Simulation summary

vacant O site in amorphous In2O3, 180-atom cell, configuration 7, Fermi energy at the conduction band edge, ½O2 reference / HSE06 (remark: a learned potential made the glass; not checked against measurements; corrected for the glass's own relaxation) / lowest formation energy plus long-range migration barrier (charge +2) 2.64 eV
gaseous SnMe3(NC4H8), name: trimethyl(pyrrolidino)tin / binary-encounter-Bethe (BEB) theory on Hartree-Fock orbitals with an ωB97M-V threshold (remark: not checked against measurements) / total electron-impact ionization cross section at 50 eV 23.8 Å² / total electron-impact ionization cross section at 70 eV 25.1 Å² / total electron-impact ionization cross section at 100 eV 24.2 Å² / total electron-impact ionization cross section at 200 eV 19.0 Å² / total electron-impact ionization cross section at 500 eV 11.0 Å² / total electron-impact ionization cross section at 1000 eV 6.62 Å²
Pb adatom on free-standing tetravacancy graphene (missing one C and its 3 nearest neighbours) / RPBE on r²SCAN+rVV10 geometries (remark: not checked against measurements) / barrier to pass through the sheet from where it lands 2.99 eV
amorphous SiOCN with 11% H (modelled as Si40O40N18C10H14), one CO molecule, at one cell's bottleneck, in a ring of 9 Si, 2 C, 4 N and 3 O atoms, centred 1.94 Å from the nearest atom of the undisturbed glass, closest contact C to H 2.32 Å / transition-state theory on r²SCAN+rVV10 (remark: not checked against measurements; the glass is a bond-switching model; for the intact gas, which may also react with the glass; uncertain by an order of magnitude or more; a real film may be far more permeable) / log10 of the permeability in mol/(m s Pa) (that cell's, dilute gas, 25 °C) -32.8 / log10 of the permeability in mol/(m s Pa) (that cell's, dilute gas, 200 °C) -26.4 / log10 of the permeability in mol/(m s Pa) (that cell's, dilute gas, 400 °C) -23.1
the aqueous cleavage of the Al-Sb bond of Al(OH)2(H2O)-SbH2 (a cluster model of AlSb) by H3PO4, 3 further explicit waters, etchant at 1 mol/L, a path on which the metal first binds the new group / ωB97M-V/SMD//B3LYP-D4 (remark: this method missed its lab check; includes the metal's uptake of water; the metal may hold too few waters) / electronic energy of the reactant complex relative to the separated reactants -84.3 kJ/mol / electronic energy of the first transition state relative to the separated reactants (Al-O forms) -58.6 kJ/mol / electronic energy of the first intermediate relative to the separated reactants (with the bond whole and a new group other than water on the metal) -126.0 kJ/mol / electronic energy of the second transition state relative to the separated reactants (Al-Sb breaks) -84.1 kJ/mol / electronic energy of the second intermediate relative to the separated reactants (with the bond broken and a new group other than water on the metal) -88.6 kJ/mol / electronic energy of the third transition state relative to the separated reactants (H transfer) -73.9 kJ/mol
Cu (space group Fm-3m), in tension along [100], other stresses relaxed / r2SCAN (remark: past the first instability in r2SCAN) / true tensile stress (at 35% tensile strain) 27.8 GPa / true tensile stress (at 37.5% tensile strain) 27.9 GPa / true tensile stress (at 40% tensile strain) 27.8 GPa / true tensile stress (at 42.5% tensile strain) 27.4 GPa / true tensile stress (at 45% tensile strain) 26.8 GPa
pristine GaN(10-10), O atom (bonded to H and C; donating an H bond to N) of intact adsorbed acetic acid, coverage 1.01 × 10¹⁴ cm⁻² / PBEsol ΔSCF on r²SCAN+rVV10 geometries (remark: not checked against measurements; at best metastable, as a reacted form is lower) / core-level O 1s binding-energy shift (relative to O bonded to H and C in gaseous AcOH) -3.63 eV
gas-phase reaction AlH(CH3)I → Al(CH3) + HI / r²SCAN+rVV10//PBE0-D3(BJ) (remark: the same calculation in ωB97M-V missed its lab check) / reaction enthalpy at 298 K 279.4 kJ/mol
diamond cubic silicon, complex of a Sb substitutional and C in an interstitial position (Sb_Si–C_i), charge +2, spin 1/2, about Cs symmetry, nucleus: Si with 1 C at 1.77 Å and 2 Si at 2.29 Å, 1.77 Å from the atom with the most spin / r²SCAN on HSE06 geometries / net spin on the atom (in its Voronoi cell) 0.005 electrons
the aqueous equilibrium [TaO(OH)3(H2O)2] + C5H2F6O2 ⇌ [Ta(C5HF6O2)(OH)4] + 2 H2O, ligand, in any protonation state: hexafluoroacetylacetonate / r²SCAN-D4/SMD//B3LYP-D4 with no outer waters (remark: not checked against measurements, and ωB97M-V/SMD's mean absolute error on binding constants is 8.1 log units) / log10 of the equilibrium constant at 25 °C 9.6
interstitial O2 in a-InGaZnO with In:Ga:Zn = 3:1:2, at a site next to a void, relaxing in charge state 0 to triplet O2 with one O–Zn bond of 2.45 Å and the other O not bonded to any metal, Fermi level at the CBM, relative to O2 gas / r2SCAN (remark: a learned potential made the glass; not checked against measurements, and a related check on crystals missed; without dispersion; one site in one model; includes a lasting rearrangement of the glass) / formation energy (charge -1) 0.71 eV
monoclinic zirconium dioxide, complex of an O vacancy and H in an interstitial position (V_O–H_i), charge -2, spin 1/2, on the O site with 4 Zr at a mean 2.21 Å, about C1 symmetry, nucleus: Zr with 6 O at 2.11 to 2.29 Å, with the most spin / PBEsol on HSE06 geometries / net spin on the atom (in its Voronoi cell) 0.230 electrons
bare Ru(0001) surface, reaction SiMe3(NHSiMe3) → hmds* + H* (by N-H scission; SiMe3(NHSiMe3) = hexamethyldisilazane), A = 1.01 nm² per cell / r²SCAN+rVV10 / N-H distance at the transition state (a bond that the reaction breaks) 1.49 Å / lower bound on the transition state's imaginary frequency 1151 cm-1
hexagonal La2O3 (space group P-3m1), vacancy of La next to a vacancy of O, charge -2, spin 1/2, on the O site with 4 La at a mean 2.39 Å, about Cs symmetry, nucleus: La with 6 O at 2.35 to 2.66 Å, 4.02 Å from the atom with the most spin, mean of 2 alike / PBEsol on HSE06 geometries / net spin on the atom (in its Voronoi cell) 0.204 electrons
gas-phase dissociative ionization e⁻ + AuMe3 → AuMe2 + CH3⁺ + 2 e⁻ / ωB97M-V//ωB97X-D3(BJ) (remark: not checked against measurements) / thermochemical threshold energy at 0 K 11.48 eV
Cu(cod) adsorbed on Al-terminated θ-CuAl2(001), cod: 1,5-cyclooctadiene / rev-vdW-DF2 (remark: this method missed its lab check) / formation energy (against Cu(s), CH4(g) and H2(g)) 7.16 eV
gaseous ZnCl2(CO), name: carbonyldichlorozinc / ωB97M-V without VV10//ωB97X-D3(BJ) (remark: not checked against measurements) / mean static electronic polarizability 9.63 Å³
hydroxylated α-cristobalite SiO2(101) (single silanols, 4.9 OH/nm²), band of the antisymmetric Si-O stretch of O bonded to two Si (one mode per cell) at the reacting site after the step O-H* + SiPh(OMe)3 → O-SiPh(OMe)2* + MeOH, in-plane cell area of 1.6 nm² / rev-vdW-DF2 (remark: not checked against measurements; the product may have lower forms) / infrared intensity (per cell, field normal to the surface) 160 km/mol
the aqueous cleavage of the Si-Si bond of Si(NH2)3-SiH3 (a cluster model of silicon-rich nitride) by HF, 3 further explicit waters, etchant at 1 mol/L, associative path / PBE0-D3(BJ)/SMD//B3LYP-D4 (remark: this method missed its lab check; the change with temperature is unreliable; probably overstates the barrier, as another protonated group would leave first) / log10 of the Eyring rate per bond in s⁻¹ (80 °C, 1 mol/L of etchant) 3.0
Zr adatom on Al-terminated D023 Al3Zr(112), unreconstructed, termination with the lowest surface energy / PBEsol + transition-state theory with r²SCAN vibrations (remark: the same calculation in r2SCAN missed its lab check on pure metals' adatoms; a lower path may exist; uses lower magnetic states in which it wasn't relaxed) / log10 of the defect's own diffusion coefficient in cm²/s at 300 °C (across [-110]) -16.7 / log10 of the surface mass-transport diffusivity δD in cm³/s at 100 °C (across [-110], stoichiometric crystal) -58.5 / log10 of the surface mass-transport diffusivity δD in cm³/s at 300 °C (across [-110], stoichiometric crystal) -40.9 / log10 of the surface mass-transport diffusivity δD in cm³/s at 400 °C (across [-110], stoichiometric crystal) -36.1
Hf(NMe2)4 adsorbed on diamond(100)-(2×1), with one H on each dimer atom, molecularly adsorbed at 0.99 per nm² / r²SCAN+rVV10 (remark: not checked against measurements) / adsorption energy (negative if bound) -0.72 eV
gas-phase bond fission of Zr(O)H yielding ZrO + H / PBE0-D3(BJ)//ωB97X-D3(BJ) (remark: not checked against measurements; a ground state's spin is unsure) / bond dissociation energy at 0 K 2.76 eV
amorphous InGaZnO4 of low density (4.75 g/cm³), O atom (bonded to 2 In and 1 Ga; 3.03 Å from the defect) at an O vacancy (charge +2; the missing O was bonded to 2 In and 1 Ga; nearest metals In at 1.9 Å, In at 2.5 Å, Ga at 2.7 Å, Ga at 3.4 Å and In at 3.8 Å) / LAK on r²SCAN geometries (remark: such values missed their lab check; a learned potential made the glass) / quadrupole coupling C_Q of ¹⁷O 4.48 MHz
wurtzite beryllia (space group P6_3mc, hexagonal), Li in an interstitial position (Li_i), defect charge +1, concentration 1e20 cm⁻³, carrier-phonon scattering not included / r²SCAN + T-matrix and Boltzmann transport (remark: this method missed its lab check on dopants that give free carriers; the defect's scattering is probably a little low) / lattice thermal conductivity at 300 K (perpendicular to c) 236 W/(m K) / lattice thermal conductivity at 300 K (along c) 227 W/(m K)
bare Cu(111) vs. a-SiO2 (4.1 OH/nm²), initial uptake of HfCl4 after the inhibitor 1-hexyne (100 Pa; a layer with a one-molecule gap in each cell wherever it stays), P_prec = 10 Pa / transition-state theory on optB88-vdW//r²SCAN+rVV10 (no better than guessing on published processes) (remark: r2SCAN+rVV10 missed its lab check on sticking probabilities; first steps on ideal surfaces, not a film's selectivity; one patch of a glass that a learned potential made; the limits are for a further step that takes 1 s or no time; the slab has a lower form; this approach missed its lab check on selectivity; uptake on Cu(111) may be too low) / lower limit of log10 of the uptake rate on Cu(111) over that on SiO2 (150 °C) -8.1 / upper limit of log10 of the uptake rate on Cu(111) over that on SiO2 (150 °C) 0.0
hydroxyl-terminated α-Al2O3(0001) (15.3 μ-OH/nm²), band of the bend of OH bonded to two Al (the 3rd highest in wavenumber of 3 such; one mode per cell) at the reacting site before the step O-H* + HfI4 → O-HfI3* + HI, in-plane cell area of 1.4 nm² / PBEsol (remark: not checked against measurements; less sure, as it couples to atoms that were held) / infrared intensity (per cell, field normal to the surface) 4.7 km/mol
Hf(NMe2)4 adsorbed on 4H-SiC(0001), with one OH on each top Si atom, coverage 1.02 per nm², reacted: HfC8H25N4 (with H from the surface, on O) / r²SCAN+rVV10 (remark: not checked against measurements; an idealized termination; other products may be lower) / reactive adsorption energy from the gas (negative if exothermic) -1.67 eV
glassy Si3N4, reaction Si-N + H2S → Si-SH + H-N of one molecule with one Si-N bond, at a typical 1.74 Å bond making Si–N–Si angles of 109° and 130°, target Si bonded to 4 N, leaving N to 3 Si / r²SCAN on r²SCAN+rVV10 geometries (remark: barely checked against measurements; a learned potential made the glass; other bonds change too; probably about 0.2 eV too low, to judge by coupled cluster on molecules; the attacked bond doesn't fully break) / transition-state energy (relative to the free gas and the empty glass) 5.00 eV
orthorhombic LuAlB4 (space group Cmmm, orthorhombic), DFT-r2SCAN optimised structure, c0 < a0 < b0 / LAK + Boltzmann transport with a constant relaxation time (remark: the same calculation in r2SCAN missed its lab check on Hall coefficients for a constant mean free path; so anisotropic that a polycrystal's value can lie far from the mean) / ordinary weak-field Hall coefficient at 295 K (negative if electron-like) (field along a) -1.24 ×10⁻¹⁰ m³/C / ordinary weak-field Hall coefficient at 295 K (negative if electron-like) (field along b) 2.37 ×10⁻¹⁰ m³/C / ordinary weak-field Hall coefficient at 295 K (negative if electron-like) (field along c) -5.73 ×10⁻¹⁰ m³/C / ordinary weak-field Hall coefficient at 295 K (negative if electron-like) (averaged over directions) -1.53 ×10⁻¹⁰ m³/C
reaction AlH(Me-amd)* → Al(Me-amd)* + H* on Co(0001), Me-amd: N,N'-dimethylacetamidinate / harmonic transition-state theory on rev-vdW-DF2 (remark: this method missed its lab check on barriers) / log10 of the forward rate constant in s⁻¹ (200 °C) 3.7 / log10 of the forward rate constant in s⁻¹ (300 °C) 5.0 / log10 of the forward rate constant in s⁻¹ (400 °C) 6.0 / log10 of the backward rate constant in s⁻¹ (300 °C, per site at unit coverages) 4.2
amorphous InGaZnO_x (In/Ga/Zn molar ratio 1/1/2), H atom (neighbours Zn at 1.72 Å (which has 3 O), In at 1.77 Å (4 O); nearest O at 2.58 and 2.66 Å; H at 2.15 Å) at an O vacancy holding two H (charge 0; as two H on metals; the missing O was bonded to 2 In and 2 Zn; nearest metals Zn at 1.8 Å, In at 2.2 Å, In at 2.4 Å, Zn at 3.0 Å and Ga at 3.4 Å) / HSE06 on r²SCAN geometries (remark: such values missed their lab check, which had only other elements; a learned potential made the glass) / quadrupole coupling C_Q of ²H 0.086 MHz / field-gradient asymmetry η 0.09
initially clean Ge(100)-p(2×2) with buckled dimers after adsorption of 12.5 F atoms per nm², reaction HF(g) → F(surface) + 1/2 H2(g), surface area of 1.28 nm² per cell / rev-vdW-DF2//r²SCAN+rVV10 (remark: r2SCAN+rVV10 missed its lab check on metals; a rebuilt layer, which a real surface needn't reach) / mean reaction energy (from zero up to this coverage) -0.61 eV